DFT results

α-quartz SiO₂ (P3₂21, no. 154), Ge_Si–N_O complex, most stable geometry for each charge state by DFT-HSE06 (remark: its two charges lie on unlike sites or axes; not checked against measurements) → transition level above valence band (+1/0) 1.17 eV, pressure coefficient of the transition level's height above the valence band (+1/0) 1 meV/GPa, pressure coefficient of the transition level's depth below the conduction band (+1/0) 104 meV/GPa